Computed values

- added Mg atom in a-SiO2, net charge 0, mean of per-cell minimum-energy sites: r2SCAN+rVV10 on r2SCAN geometries (remark: not checked against measurements; a learned potential made the glass) solution energy (against bulk Mg) 0.34 eV, solution energy (against a free Mg atom) -1.48 eV
- interstitial Na in organosilicate glass (SiCOH) with CH2 making up a quarter of the inter-silicon bridges, net charge 0, mean of per-cell minimum-energy sites: HSE06 on r2SCAN geometries (remark: not checked against measurements; the glass is a bond-switching model; charge or spin leaves the guest in some cells; an electronic state is unsure) solution energy (against a free Na atom) 0.03 eV
- moly disilicide [I4/mmm], substitutional W impurity at the Mo site, chemical-potential range limited by precipitation of the pure elements or by vacancies forming spontaneously, without other compounds as competing phases: r2SCAN (remark: not checked against measurements; may not be converged with the cell's size) solution energy (Mo-rich, W from bulk W) 0.47 eV, solution energy (Si-rich, W from bulk W) -0.95 eV
- nickel monosilicide [Pnma], V_Ni–S complex, S neighbouring 4 Si and 1 Ni, vacancy creation included, S from H2S precursor giving off H2, Ni removed to its elemental phase: r2SCAN+rVV10 on rescaled r2SCAN geometries (remark: not checked against measurements) solution energy (without zero-point energy) 3.64 eV, solution energy (with zero-point energy from r2SCAN) 3.56 eV
- an extra K atom in amorphous TaN, relaxed from the largest voids, mean over sites: PBEsol on r2SCAN geometries (remark: not checked against measurements; a learned potential made the glass; the glass settled further at some sites) solution energy (against bulk K) 1.82 eV
- ruthenium monoaluminide [Pm-3m], substitutional Mn impurity at the Ru site, chemical-potential range limited by precipitation of the pure elements or by vacancies forming spontaneously, without other compounds as competing phases: optB86b-vdW on r2SCAN geometries (remark: not checked against measurements) solution energy (Ru-rich, Mn from bulk Mn) 0.41 eV, solution energy (Al-rich, Mn from bulk Mn) -0.85 eV
- amorphous Al3O3N, one H2 molecule, at one cell's lowest site, centred 2.54 Å from the nearest atom of the undisturbed glass, closest contact H to O 2.24 Å: PBE0-D3(BJ) on r2SCAN+rVV10 geometries (remark: not checked against measurements; a learned potential made the glass; for the intact gas, which may also react with the glass) solution energy (from the free gas, negative if bound) -0.02 eV
- WC [P-6m2], Ag on C's site, rich limits set by the pure elements or spontaneous vacancies, ignoring other compounds: r2SCAN (remark: not checked against measurements) solution energy (W-rich, Ag from bulk Ag) 9.85 eV, solution energy (C-rich, Ag from bulk Ag) 10.31 eV
- amorphous-phase SiO2, one He atom, lowest-energy solute site in one amorphous cell, centred 3.05 Å from the nearest atom of the solute-free host, minimum solute–host separation r(He–O) = 3.06 Å: PBE0-D3(BJ) on r2SCAN+rVV10 geometries (remark: not checked against measurements; a learned potential made the glass) solution energy (from the free gas, negative if bound) -0.06 eV
- borophosphosilicate glass with three B and two P to 14 Si (modelled as Si28B6P4O75), one N2 molecule, at one cell's lowest site, centred 3.06 Å from the nearest atom of the undisturbed glass, closest contact N to O 3.03 Å: rev-vdW-DF2 on r2SCAN+rVV10 geometries (remark: not checked against measurements; the glass is a bond-switching model) solution energy (from the free gas, negative if bound) -0.22 eV
- scandium trialuminide [Pm-3m], substitutional Cu impurity at the Al site, chemical-potential range limited by precipitation of the pure elements or by vacancies forming spontaneously, without other compounds as competing phases: optB86b-vdW on r2SCAN geometries (remark: not checked against measurements) solution energy (Al-rich, Cu from bulk Cu) 0.05 eV, solution energy (Sc-rich, Cu from bulk Cu) -0.59 eV
- amorphous-phase Nb2O5, one H2 molecule, lowest-energy solute site in one amorphous cell, centred 2.43 Å from the nearest atom of the solute-free host, minimum solute–host separation r(H–O) = 2.16 Å: r2SCAN on r2SCAN+rVV10 geometries (remark: not checked against measurements; a learned potential made the glass) solution energy (from the free gas, negative if bound) -0.05 eV
- an extra Si atom in amorphous Ti37Al27C36, relaxed from the largest voids, mean over sites: RPBE on r2SCAN geometries (remark: not checked against measurements; a learned potential made the glass) solution energy (against bulk Si) 0.17 eV
- hydrogenated amorphous SiCN with 21 atomic percent hydrogen (simulated as Si46N32C26H28), one H2 molecule, lowest-energy site in one cell, centered 2.34 Å from the nearest atom of the pristine glass, shortest H–H contact 2.17 Å: rev-vdW-DF2 on r2SCAN+rVV10 geometries (remark: not checked against measurements; the glass is a bond-switching model; for the intact gas, which may also react with the glass) solution energy (from the free gas, negative if bound) -0.10 eV
- added Ru atom in a-MgSiO3, charge state q = +4, electron chemical potential at midgap, average over the cells' most stable sites: r2SCAN+rVV10 on r2SCAN geometries (remark: not checked against measurements; a learned potential made the glass) solution energy (against bulk Ru) 7.16 eV, solution energy (against a free Ru atom) 0.49 eV
- titanium trialuminide [I4/mmm], V_Al–C complex, most favorable of the nonequivalent Al sites, C surrounded by 2 Ti and 3 Al, counting the cost of creating the vacancy, C supplied by CH4 with H2 evolution, Al chemical potential from its elemental phase: PBEsol on rescaled r2SCAN geometries (remark: not checked against measurements) solution energy (without zero-point energy) 3.79 eV, solution energy (with zero-point energy from r2SCAN) 3.25 eV
- amorphous Si:H at 10 at.% H concentration (cell composition H12Si108), one H2O molecule, lowest-energy solute site in one amorphous cell, centred 2.81 Å from the nearest atom of the solute-free host, minimum solute–host separation r(H–Si) = 2.52 Å: rev-vdW-DF2 on r2SCAN+rVV10 geometries (remark: not checked against measurements; a learned potential made the glass; for the intact gas, which may also react with the glass) solution energy (from the free gas, negative if bound) -0.18 eV
- added Ta atom in a-Ta4N5, relaxed from the largest voids, site-averaged: PBEsol on r2SCAN geometries (remark: not checked against measurements; a learned potential made the glass; the glass settled further at some sites) solution energy (against bulk Ta) -0.26 eV
- added Cu atom in a-Zr2Al2O7, charge state q = +1, electron chemical potential at midgap, average over the cells' most stable sites: PBEsol on r2SCAN geometries (remark: not checked against measurements; a learned potential made the glass; the glass settled further in some cells) solution energy (against bulk Cu) 1.06 eV, solution energy (against a free Cu atom) -3.01 eV
- one extra Cu atom in carbon-doped silicon oxide (SiCOH) with a 1:3 methyl-to-Si ratio, charge state q = -1, electron chemical potential at midgap, average over the cells' most stable sites: DD-PBE0 on r2SCAN geometries (remark: not checked against measurements; the glass is a bond-switching model) solution energy (against a free Cu atom) 2.03 eV
- added Sr atom in a-Al2O3, charge state q = +2, electron chemical potential at midgap, average over the cells' most stable sites: PBEsol on r2SCAN geometries (remark: not checked against measurements; a learned potential made the glass) solution energy (against bulk Sr) -2.97 eV, solution energy (against a free Sr atom) -4.78 eV
- fluorosilicate glass (SiOF) with 7% F (modelled as Si36F8O68), one Xe atom, at one cell's lowest site, centred 2.98 Å from the nearest atom of the undisturbed glass, closest contact Xe to F 3.19 Å: r2SCAN on r2SCAN+rVV10 geometries (remark: not checked against measurements; the glass is a bond-switching model) solution energy (from the free gas, negative if bound) 0.13 eV
- molybdenum [Im-3m], bound vacancy–phosphorus pair, vacancy creation plus P insertion beside 14 Mo, PH3 dissociating to supply P and give off H2: PBEsol on rescaled r2SCAN geometries (remark: not checked against measurements) solution energy (without zero-point energy) -0.40 eV, solution energy (with zero-point energy from r2SCAN) -0.60 eV
- dipalladium silicide [P-62m], N interstitial, energetically favored site, nitrogen surrounded by 2 Si, supplied by NH3 decomposition giving off H2: r2SCAN+rVV10 on rescaled r2SCAN geometries (remark: not checked against measurements) solution energy (without zero-point energy) 2.87 eV, solution energy (with zero-point energy from r2SCAN) 2.42 eV
- rhenium [P6_3/mmc], Co substitutional: optB86b-vdW on r2SCAN geometries (remark: not checked against measurements) solution energy (against bulk Co) 0.07 eV
- hafnium(III) nitride [Fm-3m], V_Hf–F complex, F coordinated by 3 Hf and 4 N, vacancy formation energy included, F from HF releasing H2, removed Hf referenced to elemental Hf: r2SCAN+rVV10 on rescaled r2SCAN geometries (remark: not checked against measurements) solution energy (without zero-point energy) 2.81 eV, solution energy (with zero-point energy from r2SCAN) 2.78 eV
- porous low-k organosilicate glass (SiCOH) with two methyl groups per three Si atoms (simulated as Si27C18O45H54), one H2O molecule, lowest-energy solute site in one amorphous cell, centred 2.69 Å from the nearest atom of the solute-free host, minimum solute–host separation r(H–O) = 1.99 Å: rev-vdW-DF2 on r2SCAN+rVV10 geometries (remark: not checked against measurements; the glass is a bond-switching model) solution energy (from the free gas, negative if bound) -0.39 eV
- tungsten silicide [I4/mmm], Ta interstitial: optB86b-vdW on r2SCAN geometries (remark: not checked against measurements; may not be converged with the cell's size; it pushes an atom of W off its site) solution energy (against bulk Ta) 7.58 eV
- Ti2CN [I4_1/amd], Mo interstitial, atomically ordered alloy: PBEsol on r2SCAN geometries (remark: not checked against measurements) solution energy (against bulk Mo) 9.73 eV
- Nb [Im-3m], H trapped at a vacancy, H next to 5 Nb, including the vacancy's formation, H taken from H2 gas: r2SCAN+rVV10 on rescaled r2SCAN geometries (remark: not checked against measurements) solution energy (without zero-point energy) 2.10 eV, solution energy (with zero-point energy from r2SCAN) 2.11 eV
- extra Zn atom in H-free amorphous silicon oxycarbide with 9% C, charge state q = +1, electron chemical potential at midgap, average over the cells' most stable sites: r2SCAN (remark: not checked against measurements; the glass is a bond-switching model) solution energy (against bulk Zn) 2.08 eV, solution energy (against a free Zn atom) 0.60 eV
- tantalum(III) nitride [P-6m2], substitutional Si impurity at the Ta site: RPBE on r2SCAN geometries (remark: not checked against measurements) solution energy (against bulk Si and bulk Ta) 3.72 eV